DFT results

tetragonal PbGeTe4 (space group I422), +1% biaxial strain in the (001) plane, other dimensions held; LDA+SOC; calculated band gap: 0.0 eV
orthorhombic NiRuW2 (space group Pmm2), +1% uniaxial strain along [001]; AM05 (remark: doubtful: the average over energy may be far from the value at the Fermi level itself, and can even change the other way); electronic density of states near the Fermi level (within about 0.2 eV): 0.909 states/eV per atom
rhombohedral SnKBr3 (space group R3c); PET-OMat-S (machine-learned potential); volume per atom: 39 Å³/atom
hexagonal AgRbS (space group P-6m2); RPA@r²SCAN; enthalpy of formation: -0.8 eV/atom
tetragonal In2AlMg (space group I-4m2); MACE-MPA-0 (machine-learned potential); volume per atom: 23 Å³/atom
tetragonal ScSr2SbO6 (space group I4/m), +1.6% biaxial strain in the (110) plane, other dimensions held; MACE-MPA-0 (machine-learned potential); strain-induced change in total energy: 7.343 meV atom⁻¹; average in-plane stress (tensile positive): 5.251 GPa
chalcopyrite BeSiAs2 (space group I-42d); SOGGA (remark: doubtful); ⟨ε∞⟩: 11.07; zero-frequency electronic refractive index (directional average): 3.328
orthorhombic Rh5W3 (space group Amm2); r²SCAN+SOC; volume per atom: 14 Å³/atom
monoclinic Ag2Sb (space group C2/c); HSE; calculated band gap: 0.0 eV
tetragonal AgPtTi (space group I4mm); SCAN+rVV10; volume per atom: 16 Å³/atom
monoclinic AlGa2InSb2As2 (space group Cm); HSE; volume per atom: 27 Å³/atom
rhombohedral CoNaF6 (space group R-3), on the lattice of NaIrF6; r²SCAN (remark: without LO-TO splitting); highest phonon wavenumber at q = 0 (without LO–TO splitting): 901 1/cm